First-principles data

Compound, Symmetry, Functional, Result
Cu3NbTe2S2, No. 35, r²SCAN, electron Fröhlich coupling constant 0.113; electron polaron binding energy 3.9 meV; electron polaron effective mass 1.0 m_0; Fröhlich α (holes) 0.079; h⁺ polaron binding energy 2.7 meV; hole polaron effective mass 0.50 m_0
scandium trifluoride (ScF3), No. 191, r²SCAN, electron Fröhlich coupling constant 9.01; Fröhlich α (holes) 12.3; average energy of the polar longitudinal-optic modes 65 meV
alpha-osmium tetraphosphide, No. 14, r²SCAN, electron Fröhlich coupling constant 0.223; electron polaron binding energy 7.6 meV; electron polaron effective mass 0.53 m_0; average energy of the polar longitudinal-optic modes 34 meV
Ge(PO4)F, No. 62, r²SCAN, electron Fröhlich coupling constant 2.20; electron polaron binding energy 173 meV; electron polaron effective mass 0.77 m_0; average energy of the polar longitudinal-optic modes 76 meV
V2O5, Fdd2, r²SCAN, electron Fröhlich coupling constant 2.65; electron polaron binding energy 305 meV; electron polaron effective mass 4.9 m_0; Fröhlich α (holes) 5.30; average energy of the polar longitudinal-optic modes 112 meV
LiBaZr2F11, I4/m, r²SCAN, electron Fröhlich coupling constant 30.6; average energy of the polar longitudinal-optic modes 50 meV
wurtzite-stannite CZGS, No. 31, r²SCAN, electron Fröhlich coupling constant 0.239; electron polaron binding energy 8.8 meV; electron polaron effective mass 0.21 m_0; Fröhlich α (holes) 0.478; h⁺ polaron binding energy 18 meV; average energy of the polar longitudinal-optic modes 37 meV
PbTe2, No. 205, r2SCAN+rVV10 and r2SCAN, electron Fröhlich coupling constant 0.717; electron polaron binding energy 9.0 meV; electron polaron effective mass 0.45 m_0; Fröhlich α (holes) 0.493; h⁺ polaron binding energy 6.2 meV; hole polaron effective mass 0.21 m_0
C6H15BrN3NaO3, No. 159, r2SCAN+rVV10 and r2SCAN, electron Fröhlich coupling constant 2.05; electron polaron binding energy 79 meV; electron polaron effective mass 0.84 m_0; average energy of the polar longitudinal-optic modes 38 meV
KTeF5, Pbcm, r²SCAN, electron Fröhlich coupling constant 4.65; electron polaron binding energy 207 meV; electron polaron effective mass 3.3 m_0; Fröhlich α (holes) 8.63; average energy of the polar longitudinal-optic modes 42 meV
half-Heusler VRuSb, No. 216, r²SCAN, electron Fröhlich coupling constant 0.240; electron polaron binding energy 8.9 meV; electron polaron effective mass 0.57 m_0; Fröhlich α (holes) 0.295; h⁺ polaron binding energy 11 meV; hole polaron effective mass 0.90 m_0
Na2BeF4, P21/c, r²SCAN, electron Fröhlich coupling constant 4.68; electron polaron binding energy 257 meV; electron polaron effective mass 2.1 m_0; average energy of the polar longitudinal-optic modes 51 meV